- intermediate of the gas-phase ligand exchange MoO2I2 + Al(N(CH3)2)3 → MoO2(N(CH3)2)I + Al(N(CH3)2)2I, 2S+1 = 1, both reactant-side and product-side bonds present: ωB97X-D3(BJ) Mo–I distance (bond broken in the reaction) 2.83 Å, Mayer bond order of the reaction's scissile Mo–I bond 0.75, Al–N distance (bond broken in the reaction) 1.96 Å, Mayer bond order of the reaction's scissile Al–N bond 0.58, d(Mo–N) for the bond formed by the reaction 2.15 Å, bond order (Mayer) of the Mo–N bond formed on going from reactants to products 0.62